[MS-PBEl] ZrSSe in P6₃mc: calculated smallest direct gap = 1.505 eV
[PET-MAD-S 1.6 (machine-learned potential)] BeHg₄STe₄ in Imm2: lowest optical phonon at the zone centre (negative if imaginary) = -134.5 cm⁻¹
[RS-DDH] In2BiSbS6 in Pmn21, +1.5% biaxial strain in the (100) plane: calculated band gap = 2.42 eV
[r2SCAN] AgSc₃As₂Se₂ in P4̄m2: calculated smallest direct gap = 1.662 eV
[r2SCAN] Cd2MgCaSe4 in P2/m: density = 5.403 g/cm³, mean distance to the nearest neighbour = 2.825 Å, lattice constant a = 6.951 Å, lattice constant b = 4.051 Å, lattice constant c = 7.007 Å, β of the conventional cell = 109.5 °
[vdW-DF2] Mo₅IrAl₂ in P4̄m2: calculated band gap = 0.00 eV
[PBEsol] PbZn3Se3Te in Pmm2: formation energy = -0.45 eV per atom
[HSE06] Pb3Zn2Se5 in R3m: calculated smallest direct gap = 1.304 eV
[r2SCAN] BeHgZnSe3 in Imm2, on the lattice of BeHgZnS3: lowest optical phonon at the zone centre (negative if imaginary) = -26.83 cm⁻¹
[PET-MAD-S 1.6 (machine-learned potential)] CaMg₃Rh₄N₄ in I4̄2m: bulk modulus = 149 GPa
[LDA] Ba₂CuZn in R3m: density of states within about 0.2 eV of the Fermi level = 0.844 states/eV per atom, mean Fermi velocity = 3.918 10⁵ m/s
[HSE06] LiNi₂Sb in Fm3̄m: formation energy = -0.38 eV per atom
[HSE06] MgYScPt2 in I-4m2, +1% biaxial strain in the (001) plane: density of states within about 0.2 eV of the Fermi level = 0.515 states/eV per atom, energy relative to the unstrained cell = 1.618 meV/atom, mean in-plane stress, positive in tension = 1.293 GPa
[r2SCAN+SOC] Sc₃NbN₄ in Cmmm: density of states within about 0.2 eV of the Fermi level = 0.235 states/eV per atom
[B1WC] LiTlO2 in P3m1: calculated band gap = 2.06 eV
[r2SCAN] La₂IrGaSb in P4/mmm: formation energy = -0.95 eV per atom
[r2SCAN] Co₁₀TiAl in Imm2 (remark: doubtful): density = 8.156 g/cm³, mean distance to the nearest neighbour = 2.441 Å, lattice constant a = 7.407 Å, lattice constant b = 8.165 Å, lattice constant c = 4.472 Å, mean distance from Al to its 12 nearest neighbours = 2.521 Å
[HISS] Sc₂InO in R3̄m (remark: without LO-TO splitting): highest zone-center phonon frequency = 433 cm⁻¹
[PBEsol] BaMg2Ge2 in I4/mmm, on the lattice of BaMg2Au2: resistivity times mean free path, ρλ (along c) = 12.57 10⁻¹⁶ Ω m²
[r2SCAN] L10 AuCu in P4/mmm: density = 14.88 g/cm³, mean distance to the nearest neighbour = 2.709 Å, shortest distance from Cu to its first shell of neighbours = 2.709 Å [experiment: AuCu (tetra-auricupride, P4/mmm): density 15.03 g/cm³]
[r2SCAN+rVV10] TiRu₂NiAl₂ in Cmmm, on the lattice of TiRu2RhAl2: calculated band gap = 0.00 eV
[r2SCAN] VCrIr3Co3 in P-6m2 (remark: doubtful: two programs disagree under PBEsol): net magnetic moment = 0.29 μB per atom
[PET-OMat-S+D3(BJ) (machine-learned potential)] CsScS₂ in P3̄m1: volume = 25.4 Å³ per atom
[LDA] K3H2F in Immm, at 4.5 GPa: mean electronic relative permittivity = 2.677, long-wavelength refractive index (mean over directions) = 1.636